With scalar-relativistic r2SCAN, we obtain for an isolated pair of neutral Y and Lu atoms (lowest electronic state found) a highest occupied orbital eigenvalue ε_H at 0.35 Å of -3.63 eV, a highest occupied orbital eigenvalue ε_H at 0.4 Å of -4.23 eV, a highest occupied orbital eigenvalue ε_H at 0.45 Å of -4.43 eV, a highest occupied orbital eigenvalue ε_H at 0.5 Å of -4.76 eV, a highest occupied orbital eigenvalue ε_H at 0.6 Å of -4.69 eV and a highest occupied orbital eigenvalue ε_H at 0.7 Å of -4.75 eV.